YAu2Si2 (No. 139) by MS2 -> DOS near EF (about ±0.2 eV) 0.227 states/eV per atom
ScYAl2O6 (No. 123) by LDA -> computed bandgap energy 1.81 eV
Sn2STe (Pm), on the lattice of Ge2STe by PBEsol -> avg. NN distance rNN 2.749 Å, average distance from the Sn site to its first coordination shell 2.739 Å
MoTe2, atomically thin sheet by LDA -> valence band maximum below the vacuum level 5.07 eV